First-principles data

a Ga vacancy near the interface of amorphous HfO2 on amorphous InGa3Zn2O8, 3.0 Å into the amorphous InGa3Zn2O8 from interface 1 / TASK (remark: one site in one model; a metastable level in HSE06; the glass itself may hold the carrier; the defect moves or rebonds away from this site; includes a wider rearrangement of the stack; the same calculation in HSE06 missed its lab check) / transition level above valence band of amorphous InGa3Zn2O8 (+2/+1) 0.32 eV
O vacancy with 2 of its neighboring O swapped for 2 N, near the a-Al2O3/a-InGa3Zn2O8 interface, within non-crystalline InGa3Zn2O8, 0.3 Å from interface no. 1 / r2SCAN meta-GGA (remark: one site in one model; includes a wider rearrangement of the stack; the same calculation in HSE06 missed its lab check) / transition level above valence band of amorphous InGa3Zn2O8 (+3/0) 1.15 eV